DFT results

Compound & Space group & Method & Shear modulus [GPa] & Young's modulus [GPa] \\
\hline
CsZnIn₂As₃ & P4₂/mmc, no. 131 & r²SCAN+rVV10 & 18 & 48 \\
CaY₄N₄ & R3m, no. 160 & DFT (r2SCAN) & 49 & 126 \\
CsC₆ & P6/mmm, no. 191 & DFT (r2SCAN) & 66 & 166 \\
Pd₃Au₇ & C2/m, no. 12 & DFT (r2SCAN) & 32 & 91 \\
TaPd₂₄Cu₂Zn₁₀Al₁₁ & P3̄m1, no. 164 & DFT (r2SCAN) & 35 & 98 \\
Sr3CaTa2O9 & P21/c & DFT (r2SCAN) & 74 & 189 \\
NbAsO₄ & P2₁/c, no. 14 & r²SCAN+D3 & 41 & 103 \\
Th₄Te₅ & I4/m, no. 87 & DFT (r2SCAN) & 24 & 63 \\
ZrNi₂P₂ & I4/mmm, no. 139 & DFT (r2SCAN) & 65 & 175 \\
SrSc₂S₄ & Cmcm, no. 63 & r²SCAN+rVV10 & 43 & 109 \\
CsZr8Ga2Si4As2 & Cmmm & DFT (r2SCAN) & 54 & 135 \\
AgAlI4 & Pnma & r²SCAN+rVV10 & 6 & 15 \\